DFT results

| Compound | Symmetry | Functional | Result |
|---|---|---|---|
| ZnNiTiO4 | Imma, No. 74 | GW (G₀W₀@r2SCAN) | quasiparticle weight at the valence band maximum 0.70; QP renormalization factor Z_CBM 0.72 |
| In2Te2S | I41md, No. 109 | hybrid DFT (HSE06) | theoretical lowest direct bandgap 1.91 eV; theoretical electronic band gap Eg with SOC included 1.79 eV; theoretical lowest direct energy gap with spin–orbit effects 1.79 eV |